Simulation summary

With PET-MAD-S 1.6 (machine-learned potential), we obtain for Rh2AgSn4 [R-3m] (remark: without LO-TO splitting) a highest optical phonon frequency at Γ of 187 1/cm.

With optB86b-vdW, we obtain for CuAl2Se4 [I-42m] a DOS near EF (about ±0.2 eV) of 0.577 states/eV per atom.

With rVV10, we obtain for Zr4I4BrCl3 [P1] a ΔHf of -1.45 eV per atom.

Calculations on a neutral Hg-on-S antisite (site 1 of 5) in CdHg3ZnS5 [Cm] (30-atom cell) with HSE (remark: doubtful) yield a M_tot per cell of 0.000 μ_B.

With DFT-LDA, we obtain for a neutral Te vacancy in Li3HTeO4 [P21/m] (36-atom cell, from the pure elements) (remark: doubtful: it includes the strain energy of another functional's geometry) an energy of formation of 8.75 eV.

Calculations on a (110)-oriented surface of gallium arsenate [C2221] (film 10.0 angstroms in thickness) with LAK yield an electron affinity of 4.63 eV.

With GGA-PBEsol, we obtain for manganese on the iron site in CuFeI4 [C2] (sublattice concentration 1/6) a calculated widest band gap in the vicinity of the Fermi level of 0.314 eV and a calculated highest occupied to lowest unoccupied eigenvalue gap of 0.000 eV.

With DFT-LDA, we obtain for a neutral vacancy on the aluminum sublattice (site 3 of 3) in Ga2Al3As4Sb [Imm2] (30-atom supercell) a calculated widest band gap in the vicinity of the Fermi level of 0.631 eV and a calculated highest occupied to lowest unoccupied eigenvalue gap of 0.000 eV.

Calculations on Ag substituting for Rh (11-fold site) in ScRh6P4 [P-6] (1 in 18) with optB88-vdW (remark: doubtful: it includes the strain energy of another functional's geometry) yield an energy of substitution of 1.71 eV.

Calculations on neutral antisite carbon on the silicon sublattice (4-fold site) in Si8C7Ge [F-43m] (64-atom supercell, referenced to the pure elements) with HSE (remark: doubtful: it includes the strain energy of another functional's geometry) yield an energy of formation of 5.46 eV.

With DFT-LDA, we obtain for Y3In3Se2S4 [P1] a harmonic average of the effective mass of holes over crystal directions of 0.297 mₑ.

With vdW-DF3-opt1, we obtain for a (110)-oriented surface of ordered Hg0.5Zn0.5O [I-42d] (film 7.0 angstroms in thickness) (remark: doubtful: it includes the strain energy of another functional's geometry) a surface energy σ of 0.64 J/m^2.

With r²SCAN, we obtain for a neutral vacancy on the nickel sublattice (next to 5 Ge, 4 Ni and 4 Pd) in Pd3Ni5Ge4 [Pm] (24-atom supercell, referenced to the pure elements) an energy of formation of 0.56 eV.

With r²SCAN, we obtain for a (100)-oriented surface of NpAsS [P4/nmm] (film 7.6 angstroms in thickness) an electron work function of 3.64 eV.

Calculations on a neutral Zn-on-Ca antisite (12-fold site) in Ca2Ag5Zn2 [P4/mmm] (36-atom cell) with r²SCAN yield a DOS near EF (about ±0.4 eV) of 0.354 states/eV per atom.

Calculations on the (110) surface of MnRhTe [F-43m] (4.3 Å film) with HSEsol (remark: doubtful: it includes the strain energy of another functional's geometry) yield a surface energy σ of 1.08 J/m^2.

With HSE, we obtain for S substituting for O (1-fold site) in a sheet of ZrW2O8 (1 in 24) (remark: doubtful) an electron affinity of 4.95 eV.

With r²SCAN, we obtain for a neutral vacancy on the titanium sublattice (8-fold site) in Ti3MnRh2 [P4/mmm] (24-atom supercell, referenced to the pure elements) an energy of formation of 1.82 eV.

Calculations on As substituting for W in hexagonal WSi2 [P6222] (1 in 9) with GGA-PBEsol yield an energy of substitution of 4.18 eV.

With GFN1-xTB (tight binding), we obtain for W3VS7Se [Pm] (remark: doubtful: it relaxed to a cell whose proportions differ from the given one's by over 8%) a DOS near EF (about ±0.4 eV) of 0.457 states/eV per atom.

Calculations on neutral antisite gallium on the aluminum sublattice (site 2 of 2) in ordered IrGa0.2Al0.8 [P4/mmm] (40-atom supercell) with rMS-RPBEl yield a DOS near EF (about ±0.4 eV) of 0.383 states/eV per atom.

With HSE, we obtain for VCr5Pd2 [P-4m2] (remark: doubtful: this method may have relaxed the cell to another structure than the given one) a DOS near EF (about ±0.4 eV) of 0.611 states/eV per atom and a V3Pd–Cr3Pd mixing energy (Pm-3n endmembers as reference) of -61.08 meV atom⁻¹.

With r²SCAN, we obtain for germanium on the boron site in Ba2BO3Br [P-3m1] (sublattice concentration 1/6) a unit-cell parameter a of 5.601 Å, a length of lattice vector c of 11.06 Å, an average bond length at the dopant site (3 nearest neighbors) of 1.763 Å and a relative change in mean atomic volume of 2.638 %.

With HSE12, we obtain for BaLa2Se3 [P-3m1] a calculated band-gap energy of 0.00 eV.

Calculations on the neutral magnesium self-interstitial in Mg3ZnAl3Ge2 [P31m] (27-atom supercell, referenced to the pure elements) with PET-OMat-S (machine-learned potential) yield an energy of formation of 2.41 eV.

Calculations on C substituting for B in La3Rh9B2Ge [P-3m1] (16.7% C) with SOGGA yield a DOS near EF (about ±0.4 eV) of 0.525 states/eV per atom.

With DFT-LDA, we obtain for a neutral vacancy on the magnesium sublattice in MgCuSi [P31m] (27-atom supercell, referenced to the pure elements) (remark: doubtful: it includes the strain energy of another functional's geometry) an energy of formation of 1.37 eV.

With HSE, we obtain for phosphorus on the nitrogen site in zinc-blende indium nitride (sublattice concentration 1/16) a calculated widest band gap in the vicinity of the Fermi level of 0.370 eV and a calculated highest occupied to lowest unoccupied eigenvalue gap of 0.370 eV. In experiments on undoped InN (zincblende, F-43m), the band gap is 0.61 eV (direct).

Calculations on a (001)-oriented surface of ScZr2Bi [Cmcm] (film 8.5 angstroms in thickness) with r2SCAN+SOC yield a DOS near EF (about ±0.2 eV) of 1.085 states/eV per atom.

With HSE, we obtain for a (001)-oriented surface of RbHgBr3 [C2/m] (film 5.1 angstroms in thickness) a calculated minimum direct band gap of 4.101 eV.

With HSE, we obtain for the (100) surface of Pt4Ni5 [I4/mmm] (7.8 Å film) a calculated band-gap energy of 0.00 eV.

Calculations on a (110)-oriented surface of Cs2InCrI6 [Fm-3m] (film 12.5 angstroms in thickness) with GGA-PBEsol (remark: not the ground state) yield a surface energy σ of 0.15 J/m^2.